DFT results

formula & symmetry & system & functional & remark & result \\
\hline
Hf$_{2}$PdSi$_{2}$ & C2/m, No. 12 & - & PET-OMat-S (machine-learned potential) & - & lowest optical phonon at the zone centre (negative if imaginary) 88.26 cm⁻¹ \\
TiRh & - & (001) film, about 8 Å thick, with Ir for the outermost Rh & r2SCAN & - & work function 4.51 eV \\
B2 CoFe & Pm-3m & Mo substituting for Fe, 1 in 16 & PBEsol & - & lattice constant a 2.814 Å; mean distance from the doped site to its 8 nearest neighbours 2.480 Å; change in volume per atom 1.288 % \\
RuN$_{2}$ & Pnnm, No. 58 & Ni substituting for Ru, substituted fraction x = 1/8 & LDA & doubtful: it includes the strain energy of another functional's geometry & substitution energy 0.32 eV \\